DFT results

## gaseous SiCl(OMe), name: chloro(methoxo)silicon
ωB97M-V without VV10//ωB97X-D3(BJ) results
dipole moment: 1.66 D

## neutral Mg atom interacting with a neutral In atom in vacuum, lowest electronic state found, positive if the In end is positive
scalar-relativistic r²SCAN results
dipole moment (0.2 Å apart): -1.05 D
dipole moment (0.25 Å apart): -1.91 D
dipole moment (0.3 Å apart): 0.50 D
dipole moment (0.35 Å apart): -0.42 D
dipole moment (0.4 Å apart): 0.04 D
dipole moment (0.45 Å apart): 0.43 D

## gaseous SnCl4(OH2)
PBE0-D3(BJ) results
dipole moment: 3.92 D
HOMO energy: -9.10 eV
calculated HOMO-LUMO gap: 6.13 eV
zero-point energy: 78.0 kJ/mol
standard entropy at 298 K: 436 J/(mol K)
harmonic wavenumber of the strongest infrared band: 476 cm-1

## gaseous InMe(OH)2
PBE0-D3(BJ) results
dipole moment: 0.69 D
HOMO energy: -8.18 eV
calculated HOMO-LUMO gap: 6.93 eV
zero-point energy: 161.8 kJ/mol
standard entropy at 298 K: 359 J/(mol K)
harmonic wavenumber of the strongest infrared band: 322 cm-1

## gaseous RuHCl2
PBE0-D3(BJ) results
dipole moment: 0.40 D
HOMO energy: -8.11 eV
calculated HOMO-LUMO gap: 4.14 eV
zero-point energy: 22.1 kJ/mol
standard entropy at 298 K: 319 J/(mol K)
harmonic wavenumber of the strongest infrared band: 426 cm-1

## neutral H atom interacting with a neutral Br atom in vacuum, lowest electronic state found, positive if the Br end is positive
scalar-relativistic r²SCAN results
dipole moment (0.05 Å apart): -0.24 D
dipole moment (0.07 Å apart): -0.23 D
dipole moment (0.1 Å apart): -0.15 D
dipole moment (0.125 Å apart): -0.11 D
dipole moment (0.15 Å apart): -0.12 D
dipole moment (0.2 Å apart): -0.16 D

## neutral Li atom interacting with a neutral Zn atom in vacuum, lowest electronic state found, positive if the Zn end is positive
scalar-relativistic r²SCAN results
dipole moment (0.7 Å apart): -3.71 D
dipole moment (0.8 Å apart): -3.33 D
dipole moment (0.9 Å apart): -3.04 D
dipole moment (1 Å apart): -2.87 D
dipole moment (1.1 Å apart): -2.77 D
dipole moment (1.2 Å apart): -2.69 D

## gaseous TeCl(NHMe), name: chloro(methylamido)tellurium
ωB97M-V without VV10//ωB97X-D3(BJ) results
dipole moment: 2.18 D

## gaseous Rh(CH2CHCH2)2(CH3O)
ωB97X-D3(BJ) results
dipole moment: 3.48 D

## gaseous PH2Me
PBE0-D3(BJ) results
dipole moment: 1.22 D
HOMO energy: -7.18 eV
calculated HOMO-LUMO gap: 6.88 eV
zero-point energy: 142.9 kJ/mol
standard entropy at 298 K: 258 J/(mol K)
harmonic wavenumber of the strongest infrared band: 2396 cm-1

## gaseous HO2, name: hydroperoxyl radical
ωB97M-V without VV10//ωB97X-D3(BJ) results
dipole moment: 2.22 D

## gaseous Ta4F20, from the crystal with space group C2/m, 1 formula unit per primitive cell
rev-vdW-DF2 results
dipole moment: 0.00 D
mean Ta-F bond length: 1.941 Å

## an isolated pair of neutral P and In atoms, lowest electronic state found, positive if the In end is positive
scalar-relativistic r²SCAN results
dipole moment (0.6 Å apart): 2.04 D
dipole moment (0.7 Å apart): -2.01 D
dipole moment (0.8 Å apart): -0.27 D
dipole moment (0.9 Å apart): 0.27 D
dipole moment (1 Å apart): 0.55 D
dipole moment (1.1 Å apart): 0.78 D

## gaseous In(C5H6ClO2)3 (C5H6ClO2 has SMILES CC(=O)C(Cl)=C(C)[O-]), from the crystal with space group C2/c, 2 formula units per primitive cell, hypothetical packing copied from the Fe analogue
rev-vdW-DF2 results
dipole moment: 0.37 D
mean In-O bond length: 2.153 Å

## neutral Zn atom interacting with a neutral Os atom in vacuum, lowest electronic state found, positive if the Os end is positive
scalar-relativistic r²SCAN results
dipole moment (2.4 Å apart): 0.12 D

## gaseous Ru(OSi(OH)3)(dmpd), dmpd: 2,4-dimethylpentadienyl
ωB97X-D3(BJ) results
dipole moment: 2.28 D

## gaseous RuO3(OSi(OSiH3)3)Cl
ωB97X-D3(BJ) results
remark: a species has a lower, rearranged form
dipole moment: 2.83 D

## gaseous Pt(hfac)2, hfac: hexafluoroacetylacetonato
PBE0-D3(BJ) results
dipole moment: 0.00 D
HOMO energy: -7.60 eV
calculated HOMO-LUMO gap: 4.24 eV
zero-point energy: 359.9 kJ/mol
standard entropy at 298 K: 696 J/(mol K)
harmonic wavenumber of the strongest infrared band: 1243 cm-1

## gaseous AlMe(NMe2)2, name: bis(dimethylamido)(methyl)aluminium
ωB97M-V without VV10//ωB97X-D3(BJ) results
dipole moment: 0.17 D

## gaseous AuMe3(CNMe), CNMe: methyl isocyanide
PBE0-D3(BJ) results
dipole moment: 6.75 D
HOMO energy: -6.08 eV
calculated HOMO-LUMO gap: 5.27 eV
zero-point energy: 411.5 kJ/mol
standard entropy at 298 K: 475 J/(mol K)
harmonic wavenumber of the strongest infrared band: 2337 cm-1

## gaseous CoF2(OH), name: difluoro(hydroxo)cobalt
ωB97M-V without VV10//ωB97X-D3(BJ) results
dipole moment: 2.31 D

## gaseous Ru(allyl)Cl(CO)3, name: (allyl)tricarbonylchlororuthenium
ωB97M-V without VV10//ωB97X-D3(BJ) results
dipole moment: 4.29 D

## gaseous Mo(OH)2Cl4
ωB97X-D3(BJ) results
dipole moment: 1.26 D

## neutral Y atom interacting with a neutral Sb atom in vacuum, lowest electronic state found, positive if the Sb end is positive
scalar-relativistic r²SCAN results
dipole moment (0.7 Å apart): -4.41 D
dipole moment (0.8 Å apart): -4.34 D
dipole moment (0.9 Å apart): -4.73 D
dipole moment (1 Å apart): -5.11 D
dipole moment (1.1 Å apart): -5.22 D
dipole moment (1.2 Å apart): -5.03 D

## gaseous SiCl2(AsH3), name: (arsine)dichlorosilicon
ωB97M-V without VV10//ωB97X-D3(BJ) results
dipole moment: 4.08 D

## gaseous ReCl4, name: rhenium tetrachloride
ωB97M-V without VV10//ωB97X-D3(BJ) results
dipole moment: 0.00 D

## gaseous SiMe3(SMe)
PBE0-D3(BJ) results
dipole moment: 1.72 D
HOMO energy: -6.52 eV
calculated HOMO-LUMO gap: 6.22 eV
zero-point energy: 394.2 kJ/mol
standard entropy at 298 K: 417 J/(mol K)
harmonic wavenumber of the strongest infrared band: 861 cm-1

## neutral Li atom interacting with a neutral Na atom in vacuum, lowest electronic state found, positive if the Na end is positive
scalar-relativistic r²SCAN results
dipole moment (1.2 Å apart): 0.79 D
dipole moment (1.3 Å apart): 0.66 D
dipole moment (1.4 Å apart): 0.54 D
dipole moment (1.5 Å apart): 0.44 D
dipole moment (1.6 Å apart): 0.34 D
dipole moment (1.8 Å apart): 0.21 D

## neutral Si atom interacting with a neutral Zn atom in vacuum, lowest electronic state found, positive if the Zn end is positive
scalar-relativistic r²SCAN results
dipole moment (1.8 Å apart): 1.70 D
dipole moment (2 Å apart): 1.91 D
dipole moment (2.2 Å apart): 2.04 D

## gaseous In(NH3), name: ammineindium
ωB97M-V without VV10//ωB97X-D3(BJ) results
dipole moment: 3.93 D

## gaseous RuF5, name: ruthenium pentafluoride
ωB97M-V without VV10//ωB97X-D3(BJ) results
dipole moment: 0.60 D

## gaseous BCl3(PMe3)
PBE0-D3(BJ) results
dipole moment: 7.29 D
HOMO energy: -7.71 eV
calculated HOMO-LUMO gap: 7.10 eV
zero-point energy: 322.2 kJ/mol
standard entropy at 298 K: 440 J/(mol K)
harmonic wavenumber of the strongest infrared band: 742 cm-1